alpha-bismuth ferrite was studied in r²SCAN, where its highest spin magnetic moment among all atomic sites equals 3.973 μ_B. In the lab, BiFeO3 (R3c) shows an ordered moment of 3.75 μB (R3c, for Fe).
Within PBE, an atomically thin sheet of SnPt2Se6 is found to have a conduction band minimum below the vacuum level of 4.4 eV.